Simulation summary

DFT (PBEsol) predicts that the (11-20) surface of La2Ni2GeSi (P-6m2) (6.1 Å film) has a work function of 3.48 eV.
HISS predicts that Ti2V3Si4(010) surface (P21/c, no. 14) (slab thickness = 12.8 Å) has a work function of 3.67 eV.
HSE06 hybrid DFT gives a (100) thin film of La2ScGe2 (≈8-Å-thick layer with the outermost La substituted by Lu, indices in the ordered crystal's lattice basis) a work function of 3.20 eV.
PBEsol+SOC gives a 2D sheet of Cu2TiTe3 a work function of 4.49 eV.
PBEsol+SOC gives K2NiCl4(001) surface (I4/mmm, no. 139) (slab thickness = 15.0 Å) (remark: doubtful) a work function of 4.45 eV.
r2SCAN meta-GGA predicts that Mn3Ni2(110) surface (P4/mmm, no. 123) (slab thickness = 7.8 Å) has a work function of 4.37 eV.
r2SCAN meta-GGA predicts that a (10-10) thin film of MgPdGa (≈8-Å-thick layer with the outermost Ga substituted by Al, indices in the ordered crystal's lattice basis) has a work function of 4.30 eV.
r2SCAN meta-GGA gives Ti6C3N2(110) surface (C2/m, no. 12) (slab thickness = 4.3 Å) a work function of 3.03 eV.